Compound	Case	Functional	Remark	Result
β-Si3N4(0001) termination carrying 6.0 NH2 + 6.0 NH per nm²	surface N atom (bonded to H and Si, and to Si of the adsorbate; 0.1 Å below the adsorbate-free surface's top heavy atom) beside the adsorbed product of the step N-H* + N-SiH(NMe2)2* → (N)2SiH(NMe2)* + HNMe2 (earlier: SiH(NMe2)3 binds at N-H and loses NMe2 as HNMe2), adsorbate coverage of 0.67 per nm²	r2SCAN ΔSCF on r2SCAN+rVV10 geometries	its lab check passed, but had no case like this; the product may have lower forms	core-level N 1s binding energy (from the vacuum level of the adsorbate-free surface, calibrated to one measured line) 401.13 eV; core-level N 1s binding-energy shift (relative to the substrate's own line) 0.71 eV; initial-state part of the N 1s shift (relative to the substrate's own line) 0.18 eV; final-state (screening) part of the N 1s shift (relative to the substrate's own line) 0.53 eV
hydroxylated monoclinic HfO2 (001) facet with 7.6 μ-OH groups per nm²	N atom (in C6H18N3Sn; bonded to 2 C and Sn, and to Hf of the surface) of the adsorbed product of the step O-H* + Sn(NMe2)4 → O-Sn(NMe2)3* + HNMe2, adsorbate coverage of 0.95 per nm²	PBEsol ΔSCF on r2SCAN+rVV10 geometries	its lab check passed, but had no case like this; the product may have lower forms	core-level N 1s binding energy (from the vacuum level of the adsorbate-free surface, calibrated to one measured line) 403.35 eV
pristine RuAl (110) facet	N atom (in C2H7NSi; bonded to 2 C and Si, and to Al of the surface) of reacted SiH3(NMe2) (split into C2H7NSi (on Al and Ru) and 2 × H (on Ru)), adsorbate coverage of 1.00 per nm²	PBEsol ΔSCF on r2SCAN+rVV10 geometries	its lab check passed, but had no case like this; other products may be lower	core-level N 1s binding energy (from the Fermi level, calibrated to one measured line) 398.61 eV
α-SiO2(0001) (quartz) with 9.7 geminal Si–OH groups per nm²	N atom (in C8H25N4Zr; bonded to H, 2 C and Zr; donating an H bond to O) of reacted Zr(NMe2)4 (turned into C8H25N4Zr (with H from the slab, on O)), adsorbate coverage of 0.70 per nm²	r2SCAN ΔSCF on r2SCAN+rVV10 geometries	its lab check passed, but had no case like this; other products may be lower	core-level N 1s binding energy (from the vacuum level of the adsorbate-free surface, calibrated to one measured line) 405.19 eV
clean monoclinic ZrO2(-111) surface	N atom (bonded to 2 C and Hf) of intact adsorbed HfCp(NMe2)3, adsorbate coverage of 0.75 per nm²	PBEsol ΔSCF on r2SCAN+rVV10 geometries	its lab check passed, but had no case like this	core-level N 1s binding energy (from the vacuum level of the adsorbate-free surface, calibrated to one measured line) 402.72 eV
bare Ru(0001)	N atom (in H3NSi3; bonded to 3 Si, and to Ru of the surface) of reacted trisilylamine (split into H6NSi3 (on Ru) and 3 × H (on Ru)), coverage 0.99 per nm²	RPBE ΔSCF on r2SCAN+rVV10 geometries	its lab check passed, but had no case like this; other products may be lower	core-level N 1s binding energy (from the Fermi level, calibrated to one measured line) 397.28 eV
bare amorphous InGaZnO4 substrate	N atom (bonded to 2 C and Ta, and to Zn of the surface) of intact adsorbed Ta(NMe2)5, adsorbate coverage of 0.86 per nm²	HSE06 ΔSCF on r2SCAN+rVV10 geometries	its lab check passed, but had no case like this; one small patch, and a learned potential made the glass; partly dissociated, with a bond stretched by over 18%; at best metastable, as a reacted form is lower; a bond of the surface opens	core-level N 1s binding energy (from the vacuum level of the adsorbate-free surface, calibrated to one measured line) 403.78 eV
clean α-Al2O3(0001)	N atom (bonded to 3 C, and to Al of the surface) of intact adsorbed NMe3, adsorbate coverage of 0.73 per nm²	r2SCAN ΔSCF on r2SCAN+rVV10 geometries	-	core-level N 1s binding energy (from the vacuum level of the adsorbate-free surface, calibrated to one measured line) 406.02 eV
AlN(0001) with NH2 (θ = 3/4) and NH3 (θ = 1/4) coadsorbed on separate top-layer Al atoms	surface N atom (bonded to 2 H and Al, and to Al of the adsorbate; accepting an H bond from N, donating 2 H bonds to N; 0.1 Å above the adsorbate-free surface's top heavy atom) beside intact adsorbed AlMe2Cl, adsorbate coverage of 1.00 per nm²	r2SCAN ΔSCF on r2SCAN+rVV10 geometries	its lab check passed, but had no case like this; the slab has an unscreened polarization field; the slab's own field lowers the top's lines by roughly 0.55 eV against the substrate's	core-level N 1s binding energy (from the vacuum level of the adsorbate-free surface, calibrated to one measured line) 402.06 eV; core-level N 1s binding-energy shift (relative to the substrate's own line) 1.36 eV; initial-state part of the N 1s shift (relative to the substrate's own line) 0.70 eV
pristine NiAl (110) facet	N atom (bonded to 3 C and Al) of intact adsorbed AlH3(NMe3), adsorbate coverage of 1.08 per nm²	r2SCAN ΔSCF on r2SCAN+rVV10 geometries	its lab check passed, but had no case like this; the hole is probably overscreened in this small cell	core-level N 1s binding energy (from the Fermi level, calibrated to one measured line) 401.49 eV
bare w-ZnO(10-10)	N atom (in C2H6N; bonded to 2 C, and to 2 Zn of the surface) of the adsorbed product of the step SiMe3(NMe2) → SiMe3* + NMe2*, adsorbate coverage of 0.75 per nm²	HSE06 ΔSCF on r2SCAN+rVV10 geometries	its lab check passed, but had no case like this; the product may have lower forms	core-level N 1s binding energy (from the vacuum level of the adsorbate-free surface, calibrated to one measured line) 403.09 eV
N-incorporated SiO2 on Si(001)	N atom (bonded to 3 Si at 1.72 to 1.80 Å; 0.4 Å into the amorphous SiO2 from the interface) in a stack	PBEsol ΔSCF on HSE06 geometries	atoms' shifts narrowly missed their lab check; one small model of the interface	core-level N 1s binding energy (from the valence band maximum of Si, calibrated to one measured line) 397.93 eV
pristine W(110)	N atom (in C6H17N3Si; bonded to 2 C and Si, and to W of the surface; N-C 1.47 to 1.48 Å, N-Si 1.85 Å, N-surface W 2.31 Å) of reacted SiH(NMe2)3 (split into C6H18N3Si (on W) and H (on W)), adsorbate coverage of 0.88 per nm²	RPBE ΔSCF on r2SCAN+rVV10 geometries	its lab check passed, but had no case like this; other products may be lower	core-level N 1s binding energy (from the Fermi level, calibrated to one measured line) 399.13 eV
Mo(110), with half a layer of O in threefold hollows (2×1)	N atom (bonded to 3 C, and to Mo of the surface) of intact adsorbed NMe3, coverage 0.89 per nm²	r2SCAN ΔSCF on r2SCAN+rVV10 geometries	its lab check passed, but had no case like this	core-level N 1s binding energy (from the Fermi level, calibrated to one measured line) 399.65 eV
hydroxylated anatase TiO2(001) surface (4.7 terminal OH/nm²)	N atom (in C11H24HfN3; bonded to H, 2 C and Hf) of reacted HfCp(NMe2)3 (turned into C11H24HfN3 (with H from the slab, on O)), adsorbate coverage of 0.78 per nm²	r2SCAN ΔSCF on r2SCAN+rVV10 geometries	its lab check passed, but had no case like this; the real surface's full reconstruction is left out; other products may be lower	core-level N 1s binding energy (from the vacuum level of the adsorbate-free surface, calibrated to one measured line) 405.05 eV
CoSi2(111) (bare, Si-Co-Si termination)	N atom (bonded to 2 C and Zr, and to Si of the surface; one of 3 alike) of intact adsorbed Zr(NEtMe)4, adsorbate coverage of 0.91 per nm²	PBEsol ΔSCF on r2SCAN+rVV10 geometries	its lab check passed, but had no case like this	core-level N 1s binding energy (from the Fermi level, calibrated to one measured line) 398.98 eV
pristine TiN (100) facet	surface N atom (bonded to 5 Ti, and to Ru of the adsorbate; 0.1 Å below the adsorbate-free surface's top heavy atom) beside intact adsorbed RuO4, adsorbate coverage of 0.86 per nm²	RPBE ΔSCF on r2SCAN+rVV10 geometries	its lab check passed, but had no case like this; partly dissociated, with a bond stretched by over 18%	core-level N 1s binding energy (from the Fermi level, calibrated to one measured line) 397.47 eV; core-level N 1s binding-energy shift (relative to the substrate's own line) 0.25 eV
hydroxylated (111)-oriented slab of bixbyite In2O3 with 3.4 bridged OH groups per nm²	N atom (in C9H24HfN3; bonded to 2 C and Hf; accepting an H bond from O) of the adsorbed product of the step O-H* + Hf(NEtMe)4 → O-Hf(NEtMe)3* + HNEtMe, adsorbate coverage of 0.56 per nm²	r2SCAN ΔSCF on r2SCAN+rVV10 geometries	its lab check passed, but had no case like this; the product may have lower forms; less sure, as electrons probably drifted into a level that the hole pulls down	core-level N 1s binding energy (from the vacuum level of the adsorbate-free surface, calibrated to one measured line) 401.87 eV
Si3N4 on the polar faces of Al0.25Ga0.75N	mean line of the regular N atoms inside the amorphous Si3N4 in a stack	r2SCAN ΔSCF on HSE06 geometries	one small model of the interface; includes this model's interface dipole	core-level N 1s binding energy (from the valence band maximum of Al0.25Ga0.75N, calibrated to one measured line) 395.67 eV
(2×1)-reconstructed Si(100) surface with each dimer atom capped by one H	N atom (in C6H18N3Zr; bonded to 2 C and Zr; one of 3 alike) of the adsorbed product of the step Si-H* + Zr(NMe2)4 → Si-Zr(NMe2)3* + HNMe2, adsorbate coverage of 0.85 per nm²	HSE06 ΔSCF on r2SCAN+rVV10 geometries	its lab check passed, but had no case like this; the product may have lower forms	core-level N 1s binding energy (from the vacuum level of the adsorbate-free surface, calibrated to one measured line) 402.97 eV
bare Cu(111)	N atom (in N2; bonded to N) of reacted N2O (split into N2 (on Cu) and O (on Cu)), coverage 1.14 per nm²	RPBE ΔSCF on r2SCAN+rVV10 geometries	other products may be lower	core-level N 1s binding energy (from the Fermi level, calibrated to one measured line) 399.60 eV
amorphous Si2N2O with 1.7 NH2, 3.4 OH and 3.4 NH per nm²	surface N atom (bonded to 2 H and Si; level with the surface's top heavy atom; one of 2 alike)	r2SCAN ΔSCF on r2SCAN+rVV10 geometries	its lab check passed, but had no case like this; one small patch, and a learned potential made the glass; the surface is metastable, as it has a lower form	core-level N 1s binding energy (from the vacuum level, calibrated to one measured line) 403.89 eV; core-level N 1s binding-energy shift (relative to the substrate's own line) 1.70 eV; initial-state part of the N 1s shift (relative to the substrate's own line) 0.51 eV; final-state (screening) part of the N 1s shift (relative to the substrate's own line) 1.19 eV
bilayer of a-HfO2 on top of a-InGaZn4O7	added N atom (bonded to 1 Ga at 1.90 Å and 3 Zn at 1.92 to 2.04 Å; 1.5 Å into the amorphous InGaZn4O7 from the interface) at an O vacancy with 2 N in place of 2 O beside it (charge 0; 1.1 Å into the amorphous InGaZn4O7 from the interface) in a stack	HSE06 ΔSCF	atoms' shifts narrowly missed their lab check; one small model of the interface; includes a wider rearrangement of the stack	core-level N 1s binding energy (from the valence band maximum of amorphous InGaZn4O7, calibrated to one measured line) 393.92 eV